Computed values

the gas-phase reaction RuCpEt(CO)2 → RuCpEt(CO) + CO by ωB97M(2)//PBE0-D3(BJ) (remark: this method missed its lab check) -> bond-breaking enthalpy at 298 K 144.1 kJ/mol
gas-phase reaction Zr(NMe2)3(Me-amd) → Zr(NMe2)2(Me-amd) + NMe2, Me-amd: N,N'-dimethylacetamidinato by ωB97M(2)//PBE0-D3(BJ) (remark: not checked against measurements) -> bond-breaking enthalpy at 298 K 359.0 kJ/mol
gas-phase reaction AlMe2Cl(OMe2) → AlMe2Cl + Me2O by CCSD(T)//PBE0-D3(BJ) -> bond-breaking enthalpy at 298 K 103.5 kJ/mol
gas-phase reaction TiCl3(NCO) → TiCl3 + NCO by r2SCAN-D4//PBE0-D3(BJ) (remark: not checked against measurements) -> bond-breaking enthalpy at 298 K 407.6 kJ/mol
gas-phase reaction TiCp2(NEt2)2 → TiCp2(NEt2) + NEt2 by r2SCAN-D4//PBE0-D3(BJ) (remark: not checked against measurements) -> bond-breaking enthalpy at 298 K 163.1 kJ/mol
the gas-phase reaction LaCl2(SH) → LaCl2 + SH by PBE0-D3(BJ) (remark: not checked against measurements) -> bond-breaking enthalpy at 298 K 387.4 kJ/mol, ΔrS(298 K, 1 bar) 130 J/(mol K)
gas-phase reaction WO(NMe2)4 → WO(NMe2)3 + NMe2 by PBE0-D3(BJ) (remark: not checked against measurements) -> bond-breaking enthalpy at 298 K 203.0 kJ/mol, ΔrS(298 K, 1 bar) 206 J/(mol K)
gas-phase reaction Ti(iPr)Cl3 → TiCl3 + iPr by ωB97M(2)//PBE0-D3(BJ) -> bond-breaking enthalpy at 298 K 206.3 kJ/mol
gas-phase reaction Ti(vinyl)Cl3 → TiCl3 + vinyl by PBE0-D3(BJ) (remark: not checked against measurements) -> bond-breaking enthalpy at 298 K 240.1 kJ/mol, ΔrS(298 K, 1 bar) 165 J/(mol K)
gas-phase reaction InCl(NH2)2 → In(NH2)2 + Cl by CCSD(T)//PBE0-D3(BJ) (remark: not checked against measurements) -> bond-breaking enthalpy at 298 K 390.2 kJ/mol
gas-phase reaction IrCl(PF3)2 → IrCl(PF3) + PF3 by ωB97M-V//PBE0-D3(BJ) in PySCF (remark: not checked against measurements; unsure, as CCSD(T) disagrees; spin-orbit coupling is treated only roughly) -> bond-breaking enthalpy at 298 K 228.0 kJ/mol
the gas-phase reaction BFCl2 → BFCl + Cl by ωB97M-V//PBE0-D3(BJ) (remark: not checked against measurements) -> bond-breaking enthalpy at 298 K 511.9 kJ/mol, ΔGr at 298 K and 1 bar 469 kJ/mol, ΔGr at 500 K and 1 bar 441 kJ/mol, ΔGr at 700 K and 1 bar 412 kJ/mol
gas-phase reaction WCl5(PMe3) → WCl5 + PMe3 by ωB97M-V//PBE0-D3(BJ) (remark: this method missed its lab check; spin-orbit coupling is treated only roughly) -> bond-breaking enthalpy at 298 K 144.5 kJ/mol, ΔGr at 298 K and 1 bar 95 kJ/mol, ΔGr at 500 K and 1 bar 61 kJ/mol, ΔGr at 700 K and 1 bar 28 kJ/mol
gas-phase reaction SeH → Se + H by PBE0-D3(BJ) -> bond-breaking enthalpy at 298 K 310.5 kJ/mol, ΔrS(298 K, 1 bar) 87 J/(mol K)
gas-phase reaction ZrMe(OMe)3 → ZrMe(OMe)2 + OMe by ωB97M(2)//PBE0-D3(BJ) (remark: not checked against measurements) -> bond-breaking enthalpy at 298 K 493.5 kJ/mol
gas-phase reaction ZnFCl → ZnF + Cl by CCSD(T)//PBE0-D3(BJ) -> bond-breaking enthalpy at 298 K 430.0 kJ/mol